## amorphous InGaZnO_x (In/Ga/Zn molar ratio 2/3/1), Ga atom (bonded to 4 O; 3.08 Å from the defect) at an O vacancy holding one H (charge -1; as H on metal; the missing O was bonded to 1 In, 2 Ga and 1 Zn; nearest metals In at 1.6 Å, Ga at 2.0 Å, Ga at 2.1 Å, Zn at 2.7 Å and Ga at 3.5 Å)
r2SCAN results
remark: not checked against measurements; a learned potential made the glass; it may ionize in a larger cell; metals trap two of the electrons, and in HSE06 such forms are almost never as stable as charge +1; without the cell's charged background, about 0.2 eV higher per unit of positive charge; with the core hole its sign may differ
Ga 1s XPS binding energy shift (initial-state approximation) referenced to the mean of all Ga sites in the defect-free film: -0.11 eV
Ga 1s binding energy shift in the initial-state approximation, relative to the same atom without the defect: -0.25 eV

## amorphous-phase Ga2O3, Ga atom (bonded to 4 O; 3.03 Å from the defect) at an O vacancy (charge +2; the missing O was bonded to 3 Ga; nearest metals Ga at 2.4 Å, Ga at 2.7 Å, Ga at 2.8 Å, Ga at 3.0 Å and Ga at 3.0 Å)
r2SCAN results
remark: not checked against measurements; a learned potential made the glass; without the cell's charged background, about 0.2 eV higher per unit of positive charge; with the core hole its sign may differ
Ga 1s XPS binding energy shift (initial-state approximation) referenced to the mean of all Ga sites in the defect-free film: -0.27 eV
Ga 1s binding energy shift in the initial-state approximation, relative to the same atom without the defect: -0.19 eV

## amorphous In-Ga-O with In:Ga = 1:5, Ga atom (bonded to 5 O; 3.92 Å from the defect) at an O vacancy holding one H (charge -1; as H on metal; the missing O was bonded to 1 In and 2 Ga; nearest metals Ga at 1.4 Å, Ga at 1.6 Å, In at 2.4 Å, Ga at 2.9 Å and Ga at 3.4 Å)
r2SCAN results
remark: not checked against measurements; a learned potential made the glass; metals trap two of the electrons, and in HSE06 such forms are almost never as stable as charge +1; without the cell's charged background, about 0.2 eV higher per unit of positive charge; with the core hole its sign may differ
Ga 1s XPS binding energy shift (initial-state approximation) referenced to the mean of all Ga sites in the defect-free film: -0.18 eV
Ga 1s binding energy shift in the initial-state approximation, relative to the same atom without the defect: -0.15 eV